IrAl (CsCl prototype), Σ3 (112)[1$\bar{1}$0] symmetric tilt grain boundary, Ti on Ir site, A = 0.88 nm² per solute by RPBE (remark: not checked against measurements) -> lowest segregation energy, referenced to a substitutional site in bulk IrAl (negative values favour segregation) -0.50 eV